DFT results

| Formula | Symmetry | Theory | Formation energy [eV per atom] |
|---|---|---|---|
| BeAu2SiSe4 | I-42m | PBEsol | -0.19 |